Calculated properties

## bare copper(111), reaction [C4H9S]* + HfCpCl3 → Cl* + [C4H9S]Hf(C5H5)Cl2 (HfCpCl3 = trichloro(cyclopentadienyl)hafnium) at a full inhibitor layer of butanethiol (bound by BuSH → C4H9S* + ½ H2; 6.1 per nm²), less one molecule per cell,, in-plane cell area 1.48 nm²
optB88-vdW//r²SCAN+rVV10 results
remark: not checked against measurements
reaction energy between isolated reactants and isolated products: 0.70 eV

## a-InGaZnO4 with an OH site density of 6.9 sites/nm², reaction [C4H9S]* + Hf(NMe2)4 → NMe2* + [C4H9S]Hf(NMe2)3 (Hf(NMe2)4 = tetrakis(dimethylamido)hafnium) at a full inhibitor layer of butanethiol (bound by BuSH + OH* → C4H9S* + H2O; 5.2 per nm²), less one molecule per cell,, in-plane cell area 1.16 nm²
r²SCAN+rVV10 results
remark: not checked against measurements; one patch of a glass that a learned potential made; the slab has a lower form
final-state energy with products adsorbed, relative to reactants at infinite separation: 0.17 eV
reaction energy between isolated reactants and isolated products: 0.90 eV

## carbon (C) (space group #227), substitutional hafnium (Hf_C), spin state with total moment 0 μB for defect charge 0 and 1 μB for defect charge -1
HSE06 + one-dimensional multiphonon theory results
remark: such values missed their lab check badly, and real capture can be far faster
direct MPE electron capture cross section at 300 K (initial charge 0): 2.7e-16 cm²
direct MPE electron capture cross section at 150 K (initial charge 0): 3.1e-17 cm²
direct MPE electron capture cross section at 450 K (initial charge 0): 4.3e-16 cm²
direct multiphonon electron capture coefficient at 300 K for the defect in charge state 0: 4.5e-09 cm³/s
E_σ for electron capture near 300 K, initial charge state q = 0: 0.05 eV

## BaPd2P4 (space group I4/mmm), r2SCAN structure
HSE06 + Boltzmann transport with a constant mean free path results
remark: not checked against measurements
transverse orbital magnetoresistance Δρ/ρ at Bλ = 100 T nm (averaged over three axes): 2.5 %
transverse orbital magnetoresistance Δρ/ρ at Bλ = 1000 T nm (averaged over three axes): 76 %
longitudinal orbital MR (three-axis average, field × mean free path = 100 T nm): 1.0 %
longitudinal orbital MR (three-axis average, field × mean free path = 1000 T nm): 26 %

## clean Si(001)-2×1, with its top layer of As, reaction In (adatom) + As (top layer) → In (top layer) + As (adatom) (incorporation of an adatom), 2.36 nm² cell
rev-vdW-DF2//r²SCAN+rVV10 results
remark: not checked against measurements
incorporation energy (negative if favorable): 0.64 eV

## reaction Mo(CH2CHCH2)Cp(CO)2* → Mo(CH2CHCH2)(CO)2* + (Cp)* on Mo(110)
RPBE//rev-vdW-DF2 results
remark: this method puts whole depositions too far uphill
ΔE_rxn (species adsorbed separately): -0.42 eV

## ion-pair production in the gas phase (e + SiOCl → SiO⁺ + Cl⁻ + e)
r²SCAN-D4//ωB97X-D3(BJ) results
remark: not checked against measurements
thermodynamic threshold (T = 0 K): 9.99 eV

## gas-phase reaction PbEt2 → PbEt + Et
a collision-limit estimate on ωB97M(2)//PBE0-D3(BJ) results
remark: not checked against measurements
log₁₀ of the upper-bound high-pressure-limit rate coefficient in s⁻¹ at 200 °C: 1.2
log₁₀ of the upper-bound high-pressure-limit rate coefficient in s⁻¹ at 300 °C: 4.4
log₁₀ of the upper-bound high-pressure-limit rate coefficient in s⁻¹ at 400 °C: 6.7

## reaction Al(dmap)Cl* → Al(dmap)* + Cl* on Al/Ni-terminated NiAl(110), dmap: 1-dimethylamino-2-propoxide
r²SCAN+rVV10//rev-vdW-DF2 results
remark: this method puts whole depositions too far uphill
ΔE_rxn (species adsorbed separately): 0.86 eV

## through-layer S divacancy on neighbouring sites of the two faces of free-standing single-layer 1T-HfS2
HSE06 hybrid DFT results
remark: depends on the cell's size; not checked against measurements
E_f^0 referenced to α-sulfur: 8.13 eV
E_f (q = 0, Hf-rich): 2.81 eV
E_f (q = 0, S-rich): 8.13 eV

## In-Ga-Zn oxide (amorphous, 3:1:1 metal atomic ratio), O atom (bonded to 1 In, 1 Ga and 1 Zn; 3.39 Å from the defect) at an O vacancy (charge +2; the missing O was bonded to 1 In and 3 Zn; nearest metals Zn at 2.2 Å, Zn at 2.6 Å, In at 2.7 Å, Zn at 2.7 Å and Zn at 3.3 Å)
HSE06 on r²SCAN geometries results
remark: such values missed their lab check; a learned potential made the glass
¹⁷O QCC (C_Q): 5.08 MHz

## neutral Be atom interacting with a neutral K atom in vacuum, lowest electronic state found, unrestricted calculation
scalar-relativistic r²SCAN results
number of spin-up minus spin-down electrons with the atoms 0.7 Å apart: 3
number of spin-up minus spin-down electrons with the atoms 0.8 Å apart: 1
number of spin-up minus spin-down electrons with the atoms 0.9 Å apart: 1
number of spin-up minus spin-down electrons with the atoms 1 Å apart: 1
number of spin-up minus spin-down electrons with the atoms 1.1 Å apart: 3
number of spin-up minus spin-down electrons with the atoms 1.2 Å apart: 3

## TiN(111) fully covered by NH groups sitting where the next N atoms would be, reaction N-H* + MoO2Cl2 → N-MoO2Cl* + HCl, in-plane cell area 0.93 nm²
rev-vdW-DF2//r²SCAN+rVV10 results
remark: r2SCAN+rVV10 missed its lab check on barriers; crowded by its periodic images; the adsorbed molecule is an ion
ΔE‡ (from the adsorbed state): 1.17 eV

## NH3/Si(111):OH, with each top-layer Si bonded to a single OH, adsorbed without dissociation, 0.87/nm²
RPA@PBEsol//r²SCAN+rVV10 results
remark: not checked against measurements; an idealized termination
binding energy to the surface (negative if bound): -0.58 eV

## cubic scandium(III) oxide, interstitial hydrogen atom (H_i), minimum-energy configuration at every charge state
DD-r²SCAN results
remark: not checked against measurements
P_min (q = +1, E_F at VBM), lowest principal value of the elastic dipole tensor P_ij (P > 0 for expansion): 1.0 eV
elastic dipole P_mid (intermediate eigenvalue, positive for outward expansion of the crystal), charge +1, E_F = VBM: 2.7 eV
P_max(q = +1, E_F = E_VBM), largest eigenvalue of the elastic dipole tensor (positive = expansion): 5.0 eV

## Al (space group Fm-3m), A step (close-packed, with a square microfacet) on the (111) surface, unreconstructed, one layer high
DFT (PBEsol) results
remark: the same calculation in r2SCAN+rVV10 missed its lab check; not converged with the slab's thickness or the k-mesh
isolated-step energy per unit length (extrapolated from terrace widths of 6.6 to 13.9 Å): 88.6 meV/Å